compound	symmetry	system	method	remark	result
diamond-cubic Ge	No. 227	C substitutional neighboring a Bi substitutional, total spin moment of 0 μB in the +1 charge state and 1 μB in the 0 charge state	DD-r2SCAN	from an extrapolated curve; such barriers missed their lab check, and real ones can be far lower	height of the crossing point above the initial-state minimum in the configuration coordinate diagram, electron capture at q = +1 0.10 eV; E$_b$ (Marcus), electron capture, q = +1 0.01 eV; classical barrier to hole trapping by the defect in charge state 0, from configuration-coordinate curves 0.00 eV; ΔE$_b$ for h⁺ capture (Marcus), initial charge state 0 0.01 eV
RuF5(ads) → RuF4(ads) + F(ads) on Ru(0001) at a CO precoverage of 7.9 nm⁻²	-	A = 1.02 nm²	r2SCAN+rVV10//rev-vdW-DF2	the same calculation in rev-vdW-DF2 missed its lab check on clean surfaces' barriers	barrier height from the adsorbed reactant to the transition state 0.09 eV; transition-state energy referenced to the vapor-phase reactant -3.87 eV; coverage-induced shift of the transition-state energy from its clean-surface value, both relative to the gas phase 0.64 eV
freestanding polar orthorhombic (Pmn2_1) HfO$_2$ (011) slab with 5 cation layers	-	top and bottom surfaces each with 2 O swapped for as many NH per 43 Å², Miller indices of the 3.4 × 5.1 × 3.8 Å cell	r2SCAN+rVV10	not checked against measurements; it may have no barrier to the lower form; only metastable	avg. N bond length (N CN = 3, positive polar face) 2.10 Å; average Bader charge of 3-fold coordinated N on the positive polar surface -1.71 e; average M–NH$_2$ distance for NH$_2$ bridging 2 metal centers on the P+ side 2.35 Å; mean net charge from Bader analysis of NH$_2$ with 2 cation neighbours on the polarisation's positive face -0.67 e; avg. O bond length (O CN = 3, positive polar face) 2.17 Å; average Bader charge of 3-fold coordinated O on the positive polar surface -1.34 e
SiHCl2 adsorbed on Si-terminated NbSi2(10-12) precovered with 7.8 CH3O per nm²	-	1.53 nm² cell	rev-vdW-DF2	the surface itself rearranges	shortest adsorbate-to-substrate Si–Nb bond distance 2.63 Å; shortest bond between an Si atom of the adsorbate and an Si atom of the surface 2.80 Å; longest intra-adsorbate Cl-Si bond length 2.21 Å; Si–H bond distance in the adsorbate 1.49 Å
HfSiO$_4$-covered Si(001)	-	Si dangling bond (backed by two Si and one O) (charge -1; 0.3 Å into the Si from the interface; nearest its centre are Si at 0.0 Å, O at 1.8 Å and Si at 2.4 Å) in a stack	PBEsol on HSE06 geometries	atoms' shifts narrowly missed their lab check; one small model of the interface	defect-induced Hf 4f BE shift without final-state effects (mean of 2 atoms 3.9 Å from the defect center) -0.20 eV; defect-induced initial-state Si 2p core-level shift for one atom 4.0 Å from the defect center -0.33 eV
amorphous multicomponent oxide with In, Ga and Zn cations in a mole ratio of 3:2:1	-	Zn atom (bonded to 4 O; 3.76 Å from the defect) at interstitial H (charge -1; as H on metal; nearest metals In at 1.8 Å, In at 1.9 Å, Zn at 3.0 Å, In at 3.2 Å and Ga at 3.2 Å)	HSE06 on r2SCAN geometries	such values missed their lab check; a learned potential made the glass; usually not the lowest form at this charge; includes a lasting rearrangement of the glass	⁶⁷Zn quadrupolar coupling constant C_Q 43.6 MHz
gaseous MoCl5(py)	-	name: pentachloro(pyridine)molybdenum	G0W0@ωB97X-D3(BJ)//ωB97X-D3(BJ)	not checked against measurements	ionization energy of occupied level 19, counted from the highest, degenerate levels grouped 14.3 eV; ionization energy of occupied level 20, counted from the highest, degenerate levels grouped 15.0 eV; ionization energy of occupied level 21, counted from the highest, degenerate levels grouped 15.6 eV; ionization energy of occupied level 22, counted from the highest, degenerate levels grouped 15.9 eV; ionization energy of occupied level 23, counted from the highest, degenerate levels grouped 17.1 eV; ionization energy of occupied level 24, counted from the highest, degenerate levels grouped 17.3 eV
Gd-doped monoclinic Hf$_{0.75}$Zr$_{0.25}$O$_2$ (P21/c) with Gd on 12.5% of cation sites and charge-compensating vacancies on 3.12% of O sites	-	zero stress, one Hf$_{21}$Zr$_7$Gd$_4$O$_{62}$ special quasirandom structure (SQS)	r2SCAN+rVV10	-	tr(ε^S)/3 (static, relative) 17.8; lowest principal low-frequency permittivity at constant strain, electronic plus ionic 15.3; intermediate principal static dielectric constant (strain-clamped) 18.4; largest principal static dielectric constant at fixed strain 19.8